Simulation summary

[r²SCAN+rVV10] InTiS₂ (P3m1, #156): interband ε2 at 3 eV = 5.1, interband ε2 at 5 eV = 8.7
[r2SCAN] Sr₂Ir₁₂Si₇ (P6̄, #174): interband ε2 at 3 eV = 15, interband ε2 at 5 eV = 8.2
[r2SCAN] Yb₂Ni₁₂P₇ (P6̄, #174): interband ε2 at 3 eV = 9.4, interband ε2 at 5 eV = 7.2
[r2SCAN] SrMgAu₂Ga (I4̄m2, #119): interband ε2 at 0.5 eV = 94, interband ε2 at 0.75 eV = 40, interband ε2 at 1 eV = 36, interband ε2 at 1.25 eV = 28, interband ε2 at 1.5 eV = 21, interband ε2 at 2 eV = 10